According to r²SCAN+rVV10, K3LaNp2Te6 (C2/m) has a total magnetic moment per atom of 0.67 μB per atom.

According to r²SCAN, Sr2In5Al3 (P-4m2) has a mean net atomic charge of Sr from Bader analysis of 1.40 e, a mean net atomic charge of In from Bader analysis of -0.59 e and a mean net atomic charge of Al from Bader analysis of 0.05 e.

At the r²SCAN level, Mg2Pt3Al5 (Cmc21) shows an interband contribution to ε2 at 0.5 eV of 132, an interband contribution to ε2 at 0.75 eV of 72, an interband contribution to ε2 at 1 eV of 51, an interband contribution to ε2 at 1.25 eV of 35, an interband contribution to ε2 at 1.5 eV of 24 and an interband contribution to ε2 at 2 eV of 19.

According to r²SCAN, Ca2Ni3CuSi4 (P-4m2) has an interband contribution to ε2 at 0.5 eV of 89, an interband contribution to ε2 at 0.75 eV of 45, an interband contribution to ε2 at 1 eV of 30, an interband contribution to ε2 at 1.25 eV of 18, an interband contribution to ε2 at 1.5 eV of 14 and an interband contribution to ε2 at 2 eV of 11.

At the r²SCAN level, GaTaO4 (C2/m) shows a mean atomic volume of 12.4 Å³/atom.

At the r²SCAN level, Y2Pt6Ga (C2/m) shows a spectral extent of optical hyperbolicity of 0.00 eV and a mean interband ε″ (800–2500 nm) of 32.

At the r²SCAN level, NaLi4Pa3Se8 (R-3m) shows a plasma frequency of 0.97 eV, an rms electron group velocity at EF of 1.46 ×10⁵ m/s, a resistivity–mean free path product (ρλ) of 82.1 ×10⁻¹⁶ Ω m², a ħω_p,min of 0.77 eV, a maximum plasma energy ħω_p of 1.05 eV and a product of resistivity and electron mean free path along the most favourable axis of 70.2 ×10⁻¹⁶ Ω m².

According to HSE06, elpasolite Cs2NaLaBr6 (Fm-3m) has a calculated direct band gap of 5.51 eV, a calculated Eg^SOC of 5.38 eV and a calculated lowest direct bandgap including spin-orbit interaction of 5.38 eV.